Computed values

With DFT-PBEsol, we obtain for gallium monoselenide (GaSe) (space group Pnnm, no. 58) a strong optical absorption onset E_onset at 10 μm⁻¹ of 1.677 eV, an optical reflectance for 589 nm light of 44.77 %, a real part of the complex refractive index at 589 nm of 4.610, an optical constant k at λ = 589 nm of 1.385, a real part of the complex refractive index at 193 nm of 1.418 and an optical constant k at λ = 193 nm of 2.352. In the lab, GaSe (phase not stated) shows a refractive index of 2.94 (at 589 nm). With DD-RSH-CAM, we obtain for ScTlSe2O8 (space group P-3m1, no. 164) a strong optical absorption onset E_onset at 10 μm⁻¹ of 7.630 eV, an optical reflectance for 589 nm light of 6.089 %, a real part of the complex refractive index at 589 nm of 1.655, an optical constant k at λ = 589 nm of 0.000, a real part of the complex refractive index at 193 nm of 1.881 and an optical constant k at λ = 193 nm of 0.000. Calculations on MgLa2ZrO6 (space group R-3, no. 148) (+0.5% biaxial strain in the (0001) plane) with DFT-PBEsol yield a strong optical absorption onset E_onset at 10 μm⁻¹ of 4.650 eV, an optical reflectance for 589 nm light of 15.82 %, a real part of the complex refractive index at 589 nm of 2.321, an optical constant k at λ = 589 nm of 0.000, a real part of the complex refractive index at 193 nm of 2.490 and an optical constant k at λ = 193 nm of 1.063. Calculations on CsMg3ZnPAs2 (space group Pmm2) (-1.5% biaxial strain in the (010) plane) with SCAN0 yield a strong optical absorption onset E_onset at 10 μm⁻¹ of 3.724 eV, an optical reflectance for 589 nm light of 21.04 %, a real part of the complex refractive index at 589 nm of 2.695, an optical constant k at λ = 589 nm of 0.000, a real part of the complex refractive index at 193 nm of 2.008 and an optical constant k at λ = 193 nm of 2.499. Calculations on MgCs2SiTeSe3 (space group Cm, no. 8) with DFT-HSE06 yield a strong optical absorption onset E_onset at 10 μm⁻¹ of 3.917 eV, an optical reflectance for 589 nm light of 16.50 %, a real part of the complex refractive index at 589 nm of 2.368, an optical constant k at λ = 589 nm of 0.000, a real part of the complex refractive index at 193 nm of 2.510 and an optical constant k at λ = 193 nm of 1.735. With DFT-PBEsol, we obtain for ZrSeTe (space group I212121, no. 24) (+0.5% uniaxial strain along [010]) a strong optical absorption onset E_onset at 10 μm⁻¹ of 1.550 eV, an optical reflectance for 589 nm light of 38.10 %, a real part of the complex refractive index at 589 nm of 3.760, an optical constant k at λ = 589 nm of 1.281, a real part of the complex refractive index at 193 nm of 1.482 and an optical constant k at λ = 193 nm of 1.250. Calculations on AgCNSe (space group Pnnm, no. 58) (on the lattice of AgCNS) with DFT-HSE06 yield a strong optical absorption onset E_onset at 10 μm⁻¹ of 4.335 eV, an optical reflectance for 589 nm light of 11.23 %, a real part of the complex refractive index at 589 nm of 2.008, an optical constant k at λ = 589 nm of 0.000, a real part of the complex refractive index at 193 nm of 1.909 and an optical constant k at λ = 193 nm of 1.208. Calculations on NaZnI3 (space group C2/m, no. 12) with DFT-HSE06 yield a strong optical absorption onset E_onset at 10 μm⁻¹ of 4.012 eV, an optical reflectance for 589 nm light of 12.58 %, a real part of the complex refractive index at 589 nm of 2.099, an optical constant k at λ = 589 nm of 0.000, a real part of the complex refractive index at 193 nm of 2.630 and an optical constant k at λ = 193 nm of 1.136. With DFT-HSE06, we obtain for Ca2MnO3 (space group Immm, no. 71) a strong optical absorption onset E_onset at 10 μm⁻¹ of 5.991 eV, an optical reflectance for 589 nm light of 10.74 %, a real part of the complex refractive index at 589 nm of 1.975, an optical constant k at λ = 589 nm of 0.000, a real part of the complex refractive index at 193 nm of 1.742 and an optical constant k at λ = 193 nm of 1.039. Calculations on Ca6W2N6O (space group R-3, no. 148) (at 6 GPa) with DD-r2SCANH yield a strong optical absorption onset E_onset at 10 μm⁻¹ of 2.787 eV, an optical reflectance for 589 nm light of 20.12 %, a real part of the complex refractive index at 589 nm of 2.627, an optical constant k at λ = 589 nm of 0.000, a real part of the complex refractive index at 193 nm of 2.466 and an optical constant k at λ = 193 nm of 1.224. Calculations on As4Se2S3 (space group C2/c, no. 15) (-3.6% uniaxial strain along [100]) with revPBE0 yield a strong optical absorption onset E_onset at 10 μm⁻¹ of 2.732 eV, an optical reflectance for 589 nm light of 27.80 %, a real part of the complex refractive index at 589 nm of 3.231, a real part of the complex refractive index at 193 nm of 2.256 and an optical constant k at λ = 193 nm of 1.794. With DFT-PBEsol, we obtain for Lu2ScAgO6 (space group P-1) a strong optical absorption onset E_onset at 10 μm⁻¹ of 1.652 eV, an optical reflectance for 589 nm light of 31.02 %, a real part of the complex refractive index at 589 nm of 2.981, an optical constant k at λ = 589 nm of 1.199, a real part of the complex refractive index at 193 nm of 2.364 and an optical constant k at λ = 193 nm of 0.847. With DFT-r2SCAN, we obtain for CuAlS2 (space group Fdd2) a strong optical absorption onset E_onset at 10 μm⁻¹ of 3.422 eV, an optical reflectance for 589 nm light of 20.70 %, a real part of the complex refractive index at 589 nm of 2.669, an optical constant k at λ = 589 nm of 0.000 and a real part of the complex refractive index at 193 nm of 2.738. Experimentally, CuAlS2 (chalcopyrite, I-42d) has a refractive index of 2.4. With GW (G0W0@r2SCAN), we obtain for AgGaOS (space group P21/c, no. 14) a strong optical absorption onset E_onset at 10 μm⁻¹ of 3.711 eV, an optical reflectance for 589 nm light of 18.25 %, a real part of the complex refractive index at 589 nm of 2.492, an optical constant k at λ = 589 nm of 0.014, a real part of the complex refractive index at 193 nm of 2.402 and an optical constant k at λ = 193 nm of 1.506. Calculations on LaHfSbO6 (space group P312) (-1% biaxial strain in the (11-20) plane) with DFT-HSE06 yield a strong optical absorption onset E_onset at 10 μm⁻¹ of 6.149 eV, an optical reflectance for 589 nm light of 9.139 %, a real part of the complex refractive index at 589 nm of 1.867, an optical constant k at λ = 589 nm of 0.000, a real part of the complex refractive index at 193 nm of 2.356 and an optical constant k at λ = 193 nm of 0.251. With DD-r2SCANH, we obtain for KMgIrCl6 (space group P312, no. 149) (on the lattice of RbMgIrCl6) a strong optical absorption onset E_onset at 10 μm⁻¹ of 5.798 eV, an optical reflectance for 589 nm light of 6.749 %, a real part of the complex refractive index at 589 nm of 1.702, an optical constant k at λ = 589 nm of 0.000, a real part of the complex refractive index at 193 nm of 1.846 and an optical constant k at λ = 193 nm of 0.008. Calculations on lead(II) titanate (PbTiO3) (space group R3c, no. 161) with DFT-r2SCAN yield a strong optical absorption onset E_onset at 10 μm⁻¹ of 3.551 eV, an optical reflectance for 589 nm light of 22.22 %, a real part of the complex refractive index at 589 nm of 2.783, an optical constant k at λ = 589 nm of 0.000, a real part of the complex refractive index at 193 nm of 2.562 and an optical constant k at λ = 193 nm of 1.595. Measurements on PbTiO3 (tetragonal, P4mm) find a refractive index of 2.75 (at 589 nm). With DFT-r2SCAN, we obtain for Pb2CdSnSe4 (space group Cmmm, no. 65) a strong optical absorption onset E_onset at 10 μm⁻¹ of 1.435 eV, an optical reflectance for 589 nm light of 48.15 %, an optical constant k at λ = 589 nm of 1.876, a real part of the complex refractive index at 193 nm of 1.025 and an optical constant k at λ = 193 nm of 1.480. With RS-DDH, we obtain for IrBO3 (space group R-3c, no. 167) a strong optical absorption onset E_onset at 10 μm⁻¹ of 3.353 eV, an optical reflectance for 589 nm light of 16.97 %, a real part of the complex refractive index at 589 nm of 2.401, an optical constant k at λ = 589 nm of 0.000, a real part of the complex refractive index at 193 nm of 2.191 and an optical constant k at λ = 193 nm of 0.131. With DFT-HSE06, we obtain for Y2S2Te (space group I4/mmm, no. 139) a strong optical absorption onset E_onset at 10 μm⁻¹ of 2.307 eV, an optical reflectance for 589 nm light of 28.82 %, a real part of the complex refractive index at 589 nm of 3.287, an optical constant k at λ = 589 nm of 0.306, a real part of the complex refractive index at 193 nm of 1.681 and an optical constant k at λ = 193 nm of 1.818. With rev-vdW-DF2, we obtain for selenious anhydride (SeO2) (space group Pmc21, no. 26) (-0.75% biaxial strain in the (100) plane) (remark: doubtful: it relaxed to a cell whose proportions differ from the given one's by over 8%) a strong optical absorption onset E_onset at 10 μm⁻¹ of 3.801 eV, an optical reflectance for 589 nm light of 16.82 %, a real part of the complex refractive index at 589 nm of 2.391, an optical constant k at λ = 589 nm of 0.000, a real part of the complex refractive index at 193 nm of 1.800 and an optical constant k at λ = 193 nm of 1.590. Measurements on unstrained SeO2 (P42/mbc) find a refractive index of 1.76 (at 589 nm). With DFT-HSE06, we obtain for HfZr3O8 (space group I-42m) (+1.5% biaxial strain in the (100) plane) (remark: doubtful: the differences between the cells may be largely numerical noise or rounding) a strong optical absorption onset E_onset at 10 μm⁻¹ of 5.915 eV and an optical constant k at λ = 193 nm of 0.449. Calculations on MgPb3Se2Te2 (space group Cmm2, no. 35) with TASK yield a strong optical absorption onset E_onset at 10 μm⁻¹ of 2.328 eV, an optical reflectance for 589 nm light of 36.03 %, a real part of the complex refractive index at 589 nm of 3.990, an optical constant k at λ = 589 nm of 0.226 and an optical constant k at λ = 193 nm of 1.550. Calculations on InNbP2O8 (space group C2/m, no. 12) with r2SCANh yield a strong optical absorption onset E_onset at 10 μm⁻¹ of 4.699 eV, an optical reflectance for 589 nm light of 9.564 %, a real part of the complex refractive index at 589 nm of 1.895, an optical constant k at λ = 589 nm of 0.000, a real part of the complex refractive index at 193 nm of 2.084 and an optical constant k at λ = 193 nm of 1.126.